Y<sub>2</sub>Cu<sub>4</sub>Zn<sub>3</sub>Al (P-4m2, no. 115) | DFT-r2SCAN | Fermi-level density of states 0.52 per eV per atom
MgHf<sub>2</sub>Pt<sub>9</sub> (P4/mmm, no. 123) | DFT-r2SCAN | Fermi-level density of states 0.54 per eV per atom
Ni4S (P-421c) | DFT-r2SCAN | Fermi-level density of states 0.72 per eV per atom
BaGa<sub>2</sub>Al<sub>2</sub> (I4/mmm, no. 139) | DFT-r2SCAN | Fermi-level density of states 0.25 per eV per atom
Y2PtGe2 (P4/mbm) | DFT-r2SCAN | Fermi-level density of states 0.42 per eV per atom
La<sub>2</sub>HfCo (Pnma, no. 62) | DFT-r2SCAN | Fermi-level density of states 1.08 per eV per atom
YCmO<sub>4</sub> (R-3m, no. 166) | DFT-r2SCAN | Fermi-level density of states 0.67 per eV per atom
SrPdZn2Ga (Imm2) | DFT-r2SCAN | Fermi-level density of states 0.37 per eV per atom
Y<sub>3</sub>Pd<sub>3</sub>Ga<sub>8</sub> (C2/m, no. 12) | DFT-r2SCAN | Fermi-level density of states 0.32 per eV per atom
Ti<sub>3</sub>Rh<sub>12</sub>Sn (P4/mmm, no. 123) | DFT-r2SCAN | Fermi-level density of states 0.84 per eV per atom
Ba<sub>3</sub>Au<sub>3</sub>In<sub>8</sub> (Immm, no. 71) | DFT-r2SCAN | Fermi-level density of states 0.42 per eV per atom
Sr<sub>3</sub>Zn<sub>3</sub>Al<sub>8</sub> (Immm, no. 71) | DFT-r2SCAN | Fermi-level density of states 0.37 per eV per atom
Cu<sub>3</sub>Sn<sub>4</sub>O<sub>12</sub> (Im-3, no. 204) | DFT-r2SCAN | Fermi-level density of states 0.60 per eV per atom
RaCrS<sub>2</sub> (P4/nmm, no. 129) | r2SCAN+rVV10 | Fermi-level density of states 0.097 per eV per atom
Ta2Mn3Os (R-3m) | DFT-r2SCAN | Fermi-level density of states 0.83 per eV per atom
ScTiB<sub>4</sub> (Immm, no. 71) | DFT-r2SCAN | Fermi-level density of states 0.21 per eV per atom
SrPt2AlSn (P21/m) | DFT-r2SCAN | Fermi-level density of states 0.56 per eV per atom
ordered Hf<sub>0.75</sub>Zr<sub>0.25</sub>Nb<sub>2</sub> (R3m, no. 160) | DFT-r2SCAN | Fermi-level density of states 1.89 per eV per atom
YRh2Ir3 (P6/mmm) | DFT-r2SCAN | Fermi-level density of states 1.06 per eV per atom
LaRhPtSb<sub>2</sub> (P4/nmm, no. 129) | DFT-r2SCAN | Fermi-level density of states 0.41 per eV per atom
Y<sub>3</sub>ZrS<sub>6</sub> (R-3, no. 148) | DFT-r2SCAN | Fermi-level density of states 0.093 per eV per atom
La<sub>3</sub>Pd<sub>4</sub>Zn<sub>7</sub> (C2/m, no. 12) | DFT-r2SCAN | Fermi-level density of states 0.52 per eV per atom
La<sub>4</sub>Ni<sub>2</sub>Pd (Cc, no. 9) | DFT-r2SCAN | Fermi-level density of states 0.78 per eV per atom
LaPd<sub>2</sub>SnSb (P4/nmm, no. 129) | DFT-r2SCAN | Fermi-level density of states 0.37 per eV per atom